Simulation summary

Pd3PtAg4 [Immm]
functional: r²SCAN
Im ε_inter at ħω = 0.5 eV: 34
Im ε_inter at ħω = 0.75 eV: 24
Im ε_inter at ħω = 1 eV: 22
Im ε_inter at ħω = 1.25 eV: 20
Im ε_inter at ħω = 1.5 eV: 18
Im ε_inter at ħω = 2 eV: 14

La₄SnPSe₂ [#10]
functional: r2SCAN+rVV10
C11: 111 GPa
C12: 35.2 GPa
C13: 48.7 GPa
C22: 114 GPa
C23: 50.4 GPa
C33: 99.9 GPa

ordered Sr₁.₅Ca₀.₅Sb [#72]
functional: HSE
calculated band gap: 0.00 eV

Pd₆Au₂Sb [#12]
functional: r²SCAN
E_form: -0.19 eV per atom

Pd₆ZnAs₂ [#12]
functional: r²SCAN
Im ε_inter at ħω = 3 eV: 9.8
Im ε_inter at ħω = 5 eV: 6.5

Er₃Rh₃Ga₈ [#71]
functional: r²SCAN
remark: 4f levels left out
calculated band gap: 0.00 eV

KC₃O₄N₅ [#14]
functional: r²SCAN
bulk modulus B0: 14 GPa

Ra₂PoBr₂ [#164]
functional: r2SCAN shifted to the HSE06 gap + SOC
n∞: 2.10
high-frequency dielectric constant ε∞: 4.41
refractive index n (λ = 589 nm): 2.25
double refraction at long wavelengths: 0.050
birefringence at 589 nm: 0.091
threshold energy for direct absorption of 1 per micrometer: 2.66 eV

RbEr(SeO₃)Cl₂ [#14]
functional: r2SCAN shifted to the HSE06 gap
n∞: 1.66
high-frequency dielectric constant ε∞: 2.75
refractive index n (λ = 589 nm): 1.68
double refraction at long wavelengths: 0.050
birefringence at 589 nm: 0.053
νd: 45

Y₂Pt₄ZnSi₃ [#115]
functional: r²SCAN
orbital-resolved DOS at EF for Y 4d (eV⁻¹ per Y atom): 0.65
orbital-resolved DOS at EF for Pt 5d (eV⁻¹ per Pt atom): 0.34
orbital-resolved DOS at EF for Zn 3d (eV⁻¹ per Zn atom): 0.014
orbital-resolved DOS at EF for Si 3p (eV⁻¹ per Si atom): 0.33

SrHf₂F₁₀ [#15]
functional: r²SCAN
splitting of the top two valence bands: 0.00 eV

La₄MgTi₃O₁₂ [#2]
functional: r2SCAN+U
bulk modulus B0: 161 GPa

MnGe₃Cl₈ [#1]
functional: r2SCAN+U+rVV10
calculated minimum direct band gap: 3.28 eV

PrPtSn [P-62m]
functional: r²SCAN
Pr 5d PDOS per atom integrated over occupied states: 2.2
occupied Pr 5d band center relative to the Fermi level: -2.85 eV
Pt 5d PDOS per atom integrated over occupied states: 9.0
occupied Pt 5d band center relative to the Fermi level: -3.64 eV
Sn 5s PDOS per atom integrated over occupied states: 1.4
occupied Sn 5s band center relative to the Fermi level: -7.92 eV

La2Zn2In3 [Cmcm]
functional: r²SCAN
hyperbolic window width: 0.00 eV
interband ε2 averaged over 800–2500 nm: 33

Mg₃PdAl₃Sn₂ [#189]
functional: r²SCAN
absolute value of the nuclear quadrupole coupling constant of palladium: 34.0 MHz
highest Pd NQR frequency: 10.2 MHz
main component Vzz of the EFG tensor at Al: -1.57 ×10²¹ V/m²
asymmetry parameter of the electric field gradient at Al: 0.48
absolute value of the nuclear quadrupole coupling constant of aluminum: 5.55 MHz
highest Al NQR frequency: 1.60 MHz